DFT results

interstitial hydrogen near the interface between amorphous HfO2 and monolayer WSe2, monolayer WSe2, 0.3 Å from interface 1, O CN = 1 at q = +1, Hf CN = 1 at q = -1 by HSE06+D3(BJ) (remark: one site in one model; one charge is only metastable; this method missed its lab check) -> vertical 0→-1 CTL above the VBM of 1L WSe2 0.33 eV, energy gained by relaxing the defect in charge state -1 from the geometry of charge state 0 0.34 eV, ΔQ (0/-1) 2.0 amu^½ Å
beta-silicon nitride (P63/m), complex of Si on the N site and Si on the N site (SiN–SiN), charge +1, spin 1/2, on the N site with 3 Si at a mean 1.73 Å and the N site with 3 Si at a mean 1.73 Å, about C3 symmetry, nucleus: N with 3 Si at 1.78 Å, 2.94 Å from the atom with the most spin by r²SCAN on HSE06 geometries (remark: this charge is never the stable one) -> CQ(¹⁴N) -1.51 MHz, Voronoi atomic spin population ρ 0.057 electrons
surface reaction MoOF4_ads → MoF4_ads + O_ads on Mo(110) with 7.1 × 10¹⁴ cm⁻² of preadsorbed CH3, slab area 1.12 × 10⁻¹⁴ cm² per cell by rev-vdW-DF2 (remark: this method missed its lab check on clean surfaces' barriers; the layer rearranges into a higher form than its reference, and a lower one may exist; any barrier to entering the layer is left out) -> apparent activation barrier, referenced to the gas-phase reactant -1.48 eV
a-In–Ga–Zn–O with cation ratio In:Ga:Zn = 1:3:6, Ga atom (bonded to 4 O; 3.30 Å from the defect) at an O vacancy holding one H (charge +1; as H on metal; the missing O was bonded to 1 Ga and 3 Zn; nearest metals Ga at 1.8 Å, Zn at 2.0 Å, Zn at 2.3 Å, Zn at 2.8 Å and Ga at 3.4 Å) by DFT (r2SCAN) (remark: such values missed their lab check; a learned potential made the glass) -> ⁷¹Ga quadrupolar coupling constant C_Q 14.9 MHz, electric field gradient asymmetry parameter 0.32